Si vacancy with added H near the interface of SiO2 on the polar faces of 4H-SiC, distance from interface 1 3.2 Å, within 4H-SiC, (0001) Si-face in contact with SiO₂
functional: TASK
remark: one site in one model; a metastable level in HSE06; the passivant doesn't stay bonded at the defect; the defect moves or rebonds away from this site; the same calculation in HSE06 missed its lab check
transition level above valence band of 4H-SiC (+3/+2): 0.40 eV